We ran B2GP-PLYP-D3(BJ)//ωB97X-D3(BJ) on the gas-phase dissociative ionization e⁻ + GaMe(OH)2 → GaMe(OH) + OH⁺ + 2 e⁻ (remark: not checked against measurements) and found that its thermochemical threshold energy at 0 K is 17.42 eV. We ran harmonic transition-state theory on RPBE//rev-vdW-DF2 on scission of surface-bound CC(O)CHC(C)O into surface-bound CC(O)CHCO and a carbon adatom on Rh(211) (remark: a much lower path may exist) and found that its log10 of the forward rate constant in s⁻¹ (200 °C) is 2.2, its log10 of the forward rate constant in s⁻¹ (300 °C) is 4.4, its log10 of the forward rate constant in s⁻¹ (400 °C) is 6.0 and its log10 of the backward rate constant in s⁻¹ (300 °C, per site at unit coverages) is 2.1. We ran DD-RSH-CAM on Ru_W in WO₃ (space group P2₁/c) (remark: a charge may not be stable) and found that its highest stable charge is 2 e. We ran r2SCAN + a Boltzmann size-effect model on khatyrkite (Al₂Cu) (orientation-averaged, single crystal, diffuse surface scattering (p = 0)) (remark: not checked against measurements; its bulk resistivity comes from a calculation that missed its lab check) and found that its thin-film resistivity at 295 K (5 nm thick) is 12.8 μΩ cm, its thin-film resistivity at 295 K (10 nm thick) is 9.32 μΩ cm, its thin-film resistivity at 295 K (20 nm thick) is 7.38 μΩ cm and its thin-film resistivity at 295 K (50 nm thick) is 6.16 μΩ cm. When the Langmuir–Hinshelwood step RhCl(PF₃)₂(a) + Al(a) → Rh(PF₃)₂(a) + AlCl(a) on the Al/Rh-terminated (110) face of RhAl is calculated with harmonic transition-state theory on r2SCAN+rVV10//rev-vdW-DF2 (remark: the same calculation in rev-vdW-DF2 missed its lab check on barriers), the log10 of the forward rate constant in s⁻¹ (200 °C, per site at unit coverages) is 10.3, the log10 of the forward rate constant in s⁻¹ (300 °C, per site at unit coverages) is 10.7, the log10 of the forward rate constant in s⁻¹ (400 °C, per site at unit coverages) is 11.0 and the log10 of the backward rate constant in s⁻¹ (300 °C, per site at unit coverages) is -4.7. We ran DFT (PBEsol) on oxygen-deficient Al-doped rutile TiO₂ (2 Ti-site Al and 1 O vacancy in 8 f.u.) (lowest arrangement found, (110) film strained 50% of the way to the lattice of SnO2, space group P1) (remark: not checked against measurements; its symmetry isn't settled) and found that its lowest zone-center optical phonon (23-atom cell, no LO-TO splitting) is 16 cm-1 and its highest zone-center optical phonon (23-atom cell, no LO-TO splitting) is 847 cm-1. We ran PW6B95-D3(BJ)//ωB97X-D3(BJ) on the gas-phase protolysis Mo(CH2CHCH2)Cp(CO)2 + HI → Mo(CH2CHCH2)I(CO)2 + CpH (remark: the same calculation in ωB97M-V missed its lab check on activation energies; DFT didn't confirm the whole path; the saddle lies below the separated products; part of the path wasn't followed, so the barrier may be higher) and found that its transition-state enthalpy at 298 K (relative to the separated reactants, singlet path) is 81.8 kJ/mol. We ran DFT (r2SCAN) on layered hexagonal ZnO, held flat (coherent with the wurtzite (0001) plane under 0% biaxial strain) (remark: not checked against measurements) and found that its lattice constant a is 3.236 Å and its lattice constant c is 4.878 Å. When Ge_i in a-SiN:H ([H] = 20 at.%) (averaged over cells with only the lowest-energy site of each counted) is calculated with HSE06 on r2SCAN geometries (remark: not checked against measurements; the glass is a bond-switching model; the guest binds to a flaw of the glass in some cells), the transition level above valence band (+2/0) is 1.92 eV. We ran hybrid DFT (HSE06) on H_O (one H on an O site) in amorphous In-Ga-Zn oxide with In:Ga:Zn = 2:1:3 (EF at the conduction band edge, referenced to half the total energies of O₂ and H₂) (remark: a learned potential made the glass; not checked against measurements) and found that its standard deviation over sites of the formation energy (charge +1) is 0.39 eV. We ran PBE0-D3(BJ) on the gas-phase reaction Zr(CH2tBu)(NMe2)3 → Zr(NMe2)3 + CH2tBu and found that its Zr-C distance to the leaving ligand in the reactant is 2.276 Å, its total Wiberg-Mayer bond order to the leaving ligand is 0.76, its relaxed force constant of the bond that breaks is 153 N/m, its Bader charge on the leaving ligand in the reactant is -0.59 e and its electronic dissociation energy to unrelaxed fragments is 343 kJ/mol. When HfSiTe (space group P4/nmm) (r2SCAN-relaxed structure) is calculated with r2SCAN + Boltzmann transport with a constant mean free path (remark: this method missed its lab check; without dispersion, so weakly bound layers or chains may lie too far apart; so anisotropic that a polycrystal's value can lie far from the mean), the ordinary weak-field Hall coefficient at 295 K (negative if electron-like) (field along a) is -9.60 ×10⁻¹⁰ m³/C, the ordinary weak-field Hall coefficient at 295 K (negative if electron-like) (field along c) is 0.568 ×10⁻¹⁰ m³/C and the ordinary weak-field Hall coefficient at 295 K (negative if electron-like) (averaged over directions) is -6.21 ×10⁻¹⁰ m³/C. We ran scalar-relativistic ωB97M-V on the isolated neutral Ge–Ru diatomic system (lowest state found, E(AB) − E(A) − E(B)) (remark: not checked against measurements) and found that its interaction energy (1.3 Å apart) is 36.26 eV, its interaction energy (1.4 Å apart) is 21.24 eV, its interaction energy (1.5 Å apart) is 11.74 eV, its interaction energy (1.6 Å apart) is 5.761 eV, its interaction energy (1.8 Å apart) is -0.437 eV and its interaction energy (2 Å apart) is -2.538 eV. When an O atom (in C13H17HfO; bonded to C and Hf, and to Hf of the surface) of the adsorbed product of the step O-H* + Hf(MeCp)2Me(OMe) → O-Hf(MeCp)2(OMe)* + CH4 on hydroxylated monoclinic HfO2(-111), with 2.3 terminal OH and 2.3 bridging OH per nm² (coverage 0.76 per nm²) is calculated with r2SCAN ΔSCF on r2SCAN+rVV10 geometries (remark: its lab check passed, but had no case like this; the product may have lower forms), the core-level O 1s binding energy (from the vacuum level of the adsorbate-free surface, calibrated to one measured line) is 536.89 eV, the core-level O 1s binding-energy shift (relative to the substrate's own line) is 1.69 eV, the initial-state part of the O 1s shift (relative to the substrate's own line) is 1.03 eV and the final-state (screening) part of the O 1s shift (relative to the substrate's own line) is 0.66 eV. We ran DD-PBE0 on a-In-Ga-Zn-O (In:Ga:Zn = 3:2:1) containing an H_i defect (174-atom model no. 5) (remark: a learned potential made the glass; not checked against measurements) and found that its transition level below conduction band (+1/-1, between each charge's most stable site, counting only the hydride at -1) is -0.58 eV and its transition level below conduction band (+1/-1, between each charge's most stable site) is -0.15 eV. We ran B2GP-PLYP-D3(BJ)//ωB97X-D3(BJ) on the gas-phase dissociative ionization e⁻ + TiCl3(OSiMe3) → TiCl3⁺ + OSiMe3 + 2 e⁻ (remark: not checked against measurements) and found that its thermochemical threshold energy at 0 K is 13.87 eV.